| formula | symmetry | system | experimental value | theory | remark | result |
|---|---|---|---|---|---|---|
| mercury indium telluride HgIn₆Te₄ | P1̄, No. 2 | (100)-oriented surface | - | r²SCAN+rVV10 | perhaps lowered by a distortion | specific surface energy 0.34 J/m² |
| lithium manganese telluride Li₃Mn₅Te₈ | P4̄m2, No. 115 | - | - | DFT (r2SCAN) | - | K_0 29 GPa |
| Sc5O7 | C2/m | - | - | DFT (r2SCAN) | - | minimum over directions of the r2SCAN phonon-limited resistivity ρ at 300 K 27.27 micro-ohm cm |
| zinc-blende AlN | - | temperature: 300, grain: 20 | AlN (phase not stated): thermal conductivity 254 W/(m K) (ceramic, 293 K, sintered 24 h at 1900 C with Y2O3, grain boundary phase eliminated, 0.04 wt% O, laser flash) | DFT (r2SCAN) | - | lattice thermal conductivity along the c axis at 300 K (BTE, r2SCAN) 312.79 W m-1 K-1 |
| calcium magnesium aluminum carbide Ca₄MgAl₁₀C₁₀ | C2/m, No. 12 | wavelength: 405, thickness: 400, diameter: 20, bias: 0.8, gap: HSE06, bands: semilocal, shift: 0.094 | - | a photodiode's simulation (drift-diffusion from r²SCAN and HSE06, with an input set by hand) | with an input set by hand | photodetector bandwidth 18.64 GHz; QE (λ = 405 nm) 82 %; efficiency-bandwidth product 15.25 GHz; saturation current density J_sat 7058.5 A/cm² |
| schafarzikite-type MgSb₂O₄ | - | - | - | hybrid DFT (HSE06) | - | calculated minimum vertical gap between the valence and conduction bands 3.34 eV |
| Ni₂RhIr₂ intermetallic | Immm, No. 71 | - | - | DFT (r2SCAN) | - | formation energy 0.02 eV per atom |
| magnesium silver boride Mg₂AgB₂ | R3̄m, No. 166 | - | - | DFT (r2SCAN) | - | bulk resistivity at room temperature 8.3 micro-ohm cm |
| lanthanum zirconium nitride LaZrN₂ | Fd3̄m, No. 227 | - | - | DFT (r2SCAN) | - | width of the transparency window above the lowest plasmon 0.22 eV; spectral bandwidth of optical hyperbolicity 0.00 eV; CIELAB chroma C*_ab 48; L* 43; CIELAB a* 46; b* component in CIE L*a*b* color space -11 |
| Ti₆SiC₄(130) slab | Cmcm, No. 63 | - | - | DFT (r2SCAN) | - | electron work function 4.10 eV |
| lanthanum manganese bismuth oxide LaMnBiO | P4/nmm, No. 129 | - | - | hybrid DFT (HSE06) | - | calculated E_gap 1.00 eV |
| Al₂SiO₅ | C2/c, No. 15 | temperature: 300 | Al2SiO5 (sillimanite, Pnma): thermal conductivity 9.08 W/(m K) (298 K, natural) | hybrid DFT (HSE06) | - | maximum directional lattice thermal conductivity κ_lat at T = 300 K (BTE with HSE06 force constants) 54.13 W m-1 K-1; isotropic average of κ_l at 300 K in the absence of isotopic disorder (HSE06 Boltzmann transport calculation) 42.51 W m-1 K-1; 4ph share of the total scattering rate of heat-carrying phonons at 300 K (HSE06 phonon BTE) 2.4 %; phonon mean free path at 50% cumulative lattice thermal conductivity at 300 K (BTE, HSE06) 92.7 nm; phonon thermal conductivity along a at 300 K from the BTE with HSE06 force constants 40.11 W m-1 K-1; HSE06 phonon thermal conductivity in the b direction at 300 K from Boltzmann transport theory 33.35 W m-1 K-1 |
| aluminum fluoride AlF₃ | Cmcm, No. 63 | (110)-oriented surface | - | DFT (r2SCAN) | - | specific surface energy 0.69 J/m² |
| PrNi₂Pd₂Al intermetallic | Cmmm, No. 65 | - | - | DFT (r2SCAN) | - | minimum over directions of the r2SCAN phonon-limited resistivity ρ at 300 K 10.59 micro-ohm cm |
| rutile HfO₂ | P4₂/mnm, No. 136 | - | - | DFT (r2SCAN) | - | magnetic moment 0.00 Bohr magnetons per atom |
| calcium yttrium telluride Ca₂YTe₃ | P4/nmm, No. 129 | - | - | isotropic Eliashberg theory in PBEsol | - | isotropic Eliashberg T_c 0.4 K |